Simulation summary

At the ωB97M-V/SMD//B3LYP-D4 level, Si–Si bond cleavage in the SiGe cluster model SiF₃-Si(SiH₃)(GeH₃)₂ by HF₂⁻ in aqueous solution (with 3 extra explicit water molecules and 1 M etchant, via an associative route) (remark: this method missed its lab check) shows a Gibbs energy of the reactant complex relative to the separated reactants (25 °C) of 17.6 kJ/mol, a Gibbs energy of the first transition state relative to the separated reactants (Si-F forms, 25 °C) of 18.2 kJ/mol, a Gibbs energy of the first intermediate relative to the separated reactants (adduct, 25 °C) of -14.0 kJ/mol, a Gibbs energy of the second transition state relative to the separated reactants (Si-F forms and H transfer, 25 °C) of 3.1 kJ/mol, a Gibbs energy of the second intermediate relative to the separated reactants (adduct, 25 °C) of -13.8 kJ/mol and a Gibbs energy of the third intermediate relative to the separated reactants (with the bond broken and a new group on the center, 25 °C) of -4.9 kJ/mol. According to r2SCAN-D4/SMD//B3LYP-D4, Si–N bond cleavage by aqueous OH⁻ in the silicon nitride cluster model Si(OH)₃-NHSiH₃ (with 2 extra explicit water molecules and 1 M etchant, via an associative route) (remark: this method missed its lab check) has a Gibbs energy of the reactant complex relative to the separated reactants (25 °C) of -23.5 kJ/mol, a Gibbs energy of the first transition state relative to the separated reactants (Si-O forms, 25 °C) of 27.6 kJ/mol, a Gibbs energy of the first intermediate relative to the separated reactants (adduct, 25 °C) of 2.4 kJ/mol, a Gibbs energy of the second transition state relative to the separated reactants (H transfer, 25 °C) of 24.9 kJ/mol, a Gibbs energy of the second intermediate relative to the separated reactants (adduct, 25 °C) of 26.7 kJ/mol and a Gibbs energy of the product complex relative to the separated reactants (25 °C) of -50.5 kJ/mol. At the LC-ωPBE-D3(BJ)/SMD//B3LYP-D4 level, Ga–N bond cleavage in GaF₂(H₂O)-NHGa(OH)₂(H₂O) (a cluster model of GaN) by H₃PO₄ in aqueous solution (plus 3 explicit H2O, etchant conc. 1 M, route beginning with attachment of the incoming group to the metal) (remark: this method missed its lab check; includes the metal's uptake of water; the metal may hold too few waters; forms with a further bridge, which can be much lower, were left out) shows a Gibbs energy of the reactant complex relative to the separated reactants (25 °C) of -23.7 kJ/mol, a Gibbs energy of the first transition state relative to the separated reactants (Ga-O forms, 25 °C) of -7.7 kJ/mol, a Gibbs energy of the intermediate relative to the separated reactants (with the bond whole and a new group other than water on the metal, 25 °C) of -39.8 kJ/mol, a Gibbs energy of the second transition state relative to the separated reactants (Ga-N breaks and 2 H transfers, 25 °C) of 29.6 kJ/mol and a Gibbs energy of the product complex relative to the separated reactants (25 °C) of -67.2 kJ/mol. According to PBE0-D3(BJ)/SMD//B3LYP-D4, the breaking of the Ti-O bond by HF(aq) in titanium silicate modeled as the cluster Ti(OH)₃-OSi(OH)₃ (plus 3 explicit H2O, etchant conc. 1 M, route beginning with attachment of the incoming group to the metal) (remark: this method missed its lab check; includes the metal's uptake of water; the metal may hold too few waters; forms with a further bridge, which can be much lower, were left out) has a Gibbs energy of the reactant complex relative to the separated reactants (25 °C) of 1.7 kJ/mol, a Gibbs energy of the first transition state relative to the separated reactants (Ti-F forms, 25 °C) of 8.7 kJ/mol, a Gibbs energy of the second intermediate relative to the separated reactants (with the bond whole and a new group other than water on the metal, 25 °C) of 1.9 kJ/mol and a Gibbs energy of the third transition state relative to the separated reactants (Ti-O breaks, 25 °C) of 10.7 kJ/mol. According to LC-ωPBE-D3(BJ)/SMD//B3LYP-D4, the aqueous cleavage of the Si-Ge bond of SiH2(OH)-GeH3 (a cluster model of SiGe) by NH2O⁻ (3 further explicit waters, etchant at 1 mol/L, associative path) (remark: this method missed its lab check) has a Gibbs energy of the reactant complex relative to the separated reactants (25 °C) of -12.7 kJ/mol, a Gibbs energy of the first transition state relative to the separated reactants (Si-O forms and H transfer, 25 °C) of 18.1 kJ/mol, a Gibbs energy of the first intermediate relative to the separated reactants (adduct, 25 °C) of -11.2 kJ/mol, a Gibbs energy of the second transition state relative to the separated reactants (Si-Ge breaks, 25 °C) of 9.7 kJ/mol, a Gibbs energy of the second intermediate relative to the separated reactants (with the bond broken and a new group on the center, 25 °C) of -8.0 kJ/mol and a Gibbs energy of the third transition state relative to the separated reactants (H transfer, 25 °C) of -0.7 kJ/mol. According to ωB97M-V/C-PCM//B3LYP-D4, hydrolysis of the Si–O bond in the SiO₂ cluster model Si(OH)₂F-OSi(OH)₃ by H2O in aqueous solution (extra explicit H2O: 2, medium: pure water, mechanism: associative) (remark: this method missed its lab check) has a Gibbs energy of the reactant complex relative to the separated reactants (25 °C) of 2.1 kJ/mol, a Gibbs energy of the first transition state relative to the separated reactants (Si-O forms, 25 °C) of 31.0 kJ/mol, a Gibbs energy of the first intermediate relative to the separated reactants (adduct, 25 °C) of 33.7 kJ/mol, a Gibbs energy of the second intermediate relative to the separated reactants (adduct, 25 °C) of 61.6 kJ/mol, a Gibbs energy of the third intermediate relative to the separated reactants (adduct, 25 °C) of 47.0 kJ/mol and a Gibbs energy of the fourth transition state relative to the separated reactants (Si-O breaks, 25 °C) of 48.6 kJ/mol. According to r2SCAN-D4/SMD//B3LYP-D4, Al–O bond cleavage in Al(OH)F(H₂O)-OAl(OH)₂(H₂O) (a cluster model of Al₂O₃) by H₂O₂ in aqueous solution with the reagent's O–O bond left intact (plus 3 explicit H2O, etchant conc. 1 M, route beginning with attachment of the incoming group to the metal) (remark: this method missed its lab check; includes the metal's uptake of water; the metal may hold too few waters; forms with a further bridge, which can be much lower, were left out) has a Gibbs energy of the reactant complex relative to the separated reactants (25 °C) of -35.5 kJ/mol. According to r2SCAN-D4/SMD//B3LYP-D4, the aqueous cleavage of the Si-O bond of Si(OSiH3)2(CH3)-OSiH3 (a cluster model of a low-k organosilicate) by water (helped by acetic acid) (3 further explicit waters, etchant at 1 mol/L, associative path) (remark: this method missed its lab check) has a Gibbs energy of the reactant complex relative to the separated reactants (25 °C) of 22.5 kJ/mol, a Gibbs energy of the intermediate relative to the separated reactants (adduct, 25 °C) of 77.2 kJ/mol, a Gibbs energy of the second transition state relative to the separated reactants (Si-O breaks and 2 H transfers, 25 °C) of 84.1 kJ/mol and a Gibbs energy of the product complex relative to the separated reactants (25 °C) of 26.7 kJ/mol.